PBEsol on HSE06 geometries run on bixbyite In2O3 (space group Ia-3), interstitial O next to interstitial O, charge +1, spin 1/2, about C1 symmetry, nucleus: In with 6 O at 2.11 to 2.24 Å, 4.63 Å from the atom with the most spin finished: indium-115 quadrupole coupling constant eQV_zz/h = 140 MHz, net spin within the atom's Voronoi cell = 0.000 electrons
HSE06 run on IGZO (space group No. 10), zinc monovacancy (VZn), Ga and Zn ordered in rows, charge +1, spin 1/2, about C1 symmetry, nucleus: In with 6 O at 2.15 to 2.25 Å, 3.97 Å from the atom with the most spin (remark: the state is in doubt) finished: indium-115 quadrupole coupling constant eQV_zz/h = 171 MHz, quadrupolar asymmetry parameter ηQ = 0.65, net spin within the atom's Voronoi cell = 0.000 electrons